According to r2SCANh, V7La24BO48 [No. 6] has an energy gap at the r²SCANh level of 2.07 eV.

At the HSE06 level, Ag2CaSiSe4 [No. 23] shows a calculated energy gap of 0.8 eV.

At the r²SCAN level, the (170) facet of Re2CsO6 [No. 65] shows an electron work function of 4.3 eV.

At the r2SCAN+rVV10 level, the (132) facet of LiCl·H2O [No. 63] (remark: perhaps lowered by a distortion) shows a surface energy of 0.2 J/m².

At the r²SCAN level, AgCo2Te [No. 164] shows a D_calc of 7.52 g/cm^3, an E_compound − E_competing phases of 297 meV atom⁻¹, an E_coh of 3.42 eV atom⁻¹ and a density of states at the Fermi energy of 0.84 per eV per atom.

At the r²SCAN level, the (010) facet of UTh3C4 [No. 65] shows a surface energy of 1.0 J/m².

At the r²SCAN level, VZr2CrN4 [No. 194] shows a formation energy of -1.3 eV atom⁻¹.

According to r²SCAN, hydrogen at an interstitial site in Co3Sc2Ge [No. 194] has an E_b of one added H atom of 0.21 eV, a relaxation volume Ω_rel of an interstitial hydrogen atom of 3.3 Å^3, a H-induced change in net cell magnetic moment (one atom added) of 0.50 μB and a loss of net moment upon insertion of a single hydrogen atom of -0.50 μB.